DFT results

When B19 MoRh(100) surface (Pmma, no. 51) (11.0 Å thick film) is calculated with PBEsol, the surface energy is 2.71 J/m2.